Computed values

PBEsol predicts that P diffusion along the Σ13 (31-40)[0001] symmetric tilt grain boundary in hcp Ru (remark: the same calculation in r2SCAN missed its lab check) has an E_seg relative to the most stable bulk Ru site (negative = bound) of -2.23 eV.
r2SCAN gives interfacial diffusion of Si at the Ru(0001)/TiN(111) coincidence interface with N-terminated TiN (16:13 heterointerface supercell, azimuthal angle 13.9°, misfit strain of 0.3% and 0.3% accommodated in TiN) (remark: this method missed its lab check; an idealized interface) an E_seg relative to the most stable bulk Ru site (negative = bound) of -0.54 eV.